According to r2SCAN on r2SCAN+rVV10 geometries, a free-standing (001) film of 6 cation layers cut from tetragonal (P42/nmc) Hf0.5Zr0.5O2 (indexed on a 3.6 × 3.6 × 5.2 Å cell, Hf and Zr in alternate planes, with 1 × (3 O replaced by 2 N) on each face per 26 Å² cell) (remark: not checked against measurements; the film left that phase as it relaxed, and what it became depends on the search; the bare film is only metastable) has an energy change from the bare film (per 3 O replaced by 2 N, taking up NH3 and giving off H2O, negative if favorable) of 5.249 eV. According to r2SCAN+rVV10, the etch step (*N)(*O)2SiF + HF(g) + H2O(g) → (*N)(*O)SiF2 + *OH + H2O(g) (HF breaking the Si-O back bond, with H2O as the proton's relay) on amorphous Si2N2O surface bearing 1.7 NH2 groups, 3.4 OH groups and 3.4 NH groups per square nanometer (at the reacting Si, whose initial neighbours F, O, O and N sit at 1.59, 1.62, 1.62 and 1.70 Å, with cleavage of the 1.62 Å bond, lateral cell area 1.18 nm²) (remark: its edge-sharing tetrahedra may be unusually reactive; one patch of a glass that a learned potential made; one site of one small amorphous model; the surface is metastable, as it has a lower form) has a length of the new Si-F bond in the product of 1.58 Å and a length of the new O-H bond in the product of 0.96 Å.